Computed values

Calculations on orthorhombic Mg₅MnPt₆ (Immm) with DFT (PBEsol) yield a lowest optical phonon frequency at Γ (imaginary shown as negative) of 82.11 cm⁻¹. With TASK, we obtain for an Y atom occupying a Ta lattice site (YTa) in orthorhombic tantalum pentoxide (Pmmn) (12.5% Y doping) (remark: doubtful) a total spin moment per cell of 0.156 Bohr magnetons and a maximum local spin moment of 0.666 Bohr magnetons. Calculations on NbS (P3m1) with HSE06 hybrid DFT yield a density of states within about 0.4 eV of the Fermi energy of 0.506 states/eV per atom. Calculations on a thin (110)-oriented layer of NbPd₂ (with a thickness of about 9 Å) with r2SCAN meta-GGA yield a WF of 4.71 eV. With DD-r2SCANH, we obtain for a neutral native Si interstitial (Siᵢ) in monoclinic Ti₃SiO₈ (Pm) (supercell of 24 atoms) (remark: doubtful) a calculated widest gap in the density of states around E_F of 2.368 eV. Calculations on a neutral H interstitial in InBi (I4/m) (24-atom cell, In-rich) with r2SCAN+D3(BJ) (remark: doubtful: it includes the strain energy of another functional's geometry) yield a defect formation enthalpy ΔH_f of 0.51 eV. With r2SCAN meta-GGA, we obtain for a Hg atom occupying an Ag lattice site (HgAg) in monoclinic YAgS₂ (P2/m) (1 of 8 replaced) a maximum local spin moment of 0.238 Bohr magnetons. Calculations on Mo substituting for Cr (site 5 of 5) in Ta3Cr5N4 (P4mm) (10% Mo) with PBEsol+DMFT yield a largest screened d-shell local moment in the paramagnetic phase of 2.382 Bohr magnetons and a largest instantaneous d-shell magnetic moment of 2.867 Bohr magnetons.